{"compound": "near-interface dangling-bond defect on a C atom bonded to three Si atoms, in SiO2 on the polar (0001)/(000-1) surfaces of 4H-SiC", "system": "0.8 Å into the 4H-SiC from interface 2, the C face, (000-1), of 4H-SiC against SiO2, total charge 0, reaction: C-H + H2O → C-OH + H2", "method": "HISS", "remark": "one path at one site in one model; an end point may not be fully relaxed; more than one step, with one saddle converged; not checked against measurements", "activation barrier in the forward direction [eV]": 4.67}
{"compound": "trivalent Si center back-bonded to two Si atoms and one O atom near the Si(001)/SiO2 interface", "system": "1.2 Å into the Si from interface 1, total charge -1, reaction: Si-H → bare Si + H in a nearby bond", "method": "DFT-HSE06", "remark": "one path at one site in one model; a carrier stays in the bands, so the reacting atoms have another charge; this method missed its lab check", "activation barrier in the forward direction [eV]": 2.92, "barrier height for the reverse reaction [eV]": 0.51, "ΔE = E_final − E_initial [eV]": 2.40}
{"compound": "oxygen vacancy near the a-Al2O3/a-InGa3Zn2O8 interface", "system": "2.0 Å into the amorphous Al2O3 from interface 1, total charge +2, reaction: H in the O vacancy + H on a nearby anion → the vacancy + H2", "method": "HISS", "remark": "one path at one site in one model; not checked against measurements", "activation barrier in the forward direction [eV]": 1.84, "barrier height for the reverse reaction [eV]": 0.63, "ΔE = E_final − E_initial [eV]": 1.21}
{"compound": "threefold-coordinated Si atom bonded to two Si and one O near the interface in HfO2 on Si(001) with a nitrided SiO2 interlayer", "system": "0.4 Å into the Si from interface 1, the upper (001) face of Si against SiO2, total charge 0, reaction: Si• + H2 → Si-H + H", "method": "DFT-HSE06", "remark": "one path at one site in one model; the released atom ends up bonded, not free; this method missed its lab check", "activation barrier in the forward direction [eV]": 0.86}
{"compound": "an N dangling bond (backed by three Ga) near the interface of Al2O3 on Al0.25Ga0.75N(0001)", "system": "1.0 Å into the Al0.25Ga0.75N from interface 2, the N face, (000-1), of Al0.25Ga0.75N against Al2O3, total charge 0, reaction: N• + H2 → N-H + H", "method": "HISS", "remark": "one path at one site in one model; a doubtful saddle; no saddle lies above both ends; not checked against measurements", "activation barrier in the forward direction [eV]": 0.00, "barrier height for the reverse reaction [eV]": 0.50}
{"compound": "Si• with Ge, O and Si back bonds near the interface of HfO2/SiO2 on Si0.75Ge0.25(001) coherently strained to Si", "system": "0.6 Å into the Si0.75Ge0.25 from interface 1, the upper (001) face of Si0.75Ge0.25 against SiO2, total charge 0, reaction: among the atoms of Si-Cl + H2O, a step that breaks Si-Cl and O-H and forms Si-O, Hf-Cl and O-H", "method": "HISS", "remark": "one path at one site in one model; a more direct path may be much lower; not checked against measurements", "activation barrier in the forward direction [eV]": 1.95, "barrier height for the reverse reaction [eV]": 4.14}
{"compound": "host O atom near the interface of a-HfO2 on a-In3GaZn2O8", "system": "3.9 Å into the amorphous In3GaZn2O8 from interface 2, total charge +1, reaction: O-H → H on another O, sought towards the channel's middle", "method": "DFT-HSE06", "remark": "one path at one site in one model; not checked against measurements", "activation barrier in the forward direction [eV]": 0.22}
{"compound": "near-interface N dangling bond with three Ga back bonds for SiO2 on polar-oriented GaN", "system": "0.8 Å into the GaN from interface 2, the N face, (000-1), of GaN against SiO2, total charge 0, reaction: N• + H2 → N-H + H", "method": "LC-ωPBE", "remark": "one path at one site in one model; a higher saddle may be missing; not checked against measurements", "activation barrier in the forward direction [eV]": 0.67, "barrier height for the reverse reaction [eV]": 1.23}
{"compound": "Si DB backed by three Si atoms near the Si(001)/Al2O3 interface", "system": "0.9 Å into the Si from interface 1, the upper (001) face of Si against Al2O3, total charge 0, reaction: Si• + HF → Si-F + H", "method": "HISS", "remark": "one path at one site in one model; the start was held apart, and is no minimum; the released atom ends up bonded, not free; more than one step, with one saddle converged; the path dips below its start; not checked against measurements", "activation barrier in the forward direction [eV]": 0.73}
{"compound": "oxygen vacancy near the a-Al2O3/a-InGaZn4O7 interface", "system": "0.4 Å into the amorphous Al2O3 from interface 2, total charge +2, reaction: H in the O vacancy + H on a nearby anion → the vacancy + H2", "method": "DFT-HSE06", "remark": "one path at one site in one model; more than one step, with one saddle converged; not checked against measurements", "activation barrier in the forward direction [eV]": 0.88, "barrier height for the reverse reaction [eV]": 0.12}
{"compound": "a Si dangling bond (backed by two O and one Si) near the interface of SiO2 on Si0.75Ge0.25(110) strained to Si", "system": "1.4 Å into the amorphous SiO2 from interface 1, total charge +1, reaction: Si-H + H in a bond of the channel → bare Si + H2", "method": "HISS", "remark": "one path at one site in one model; the same calculation in HSE06 missed its lab check", "activation barrier in the forward direction [eV]": 1.61, "barrier height for the reverse reaction [eV]": 1.36, "ΔE = E_final − E_initial [eV]": 0.25}
{"compound": "Ge DB backed by three Ge atoms near the Ge(001)/GeO2 interface", "system": "1.5 Å into the Ge from interface 2, total charge +1, reaction: Ge-H → bare Ge + H in a nearby bond", "method": "DFT-HSE06", "remark": "one path at one site in one model; a carrier stays in the bands, so the reacting atoms have another charge; not checked against measurements", "activation barrier in the forward direction [eV]": 2.04, "barrier height for the reverse reaction [eV]": 0.62, "ΔE = E_final − E_initial [eV]": 1.41}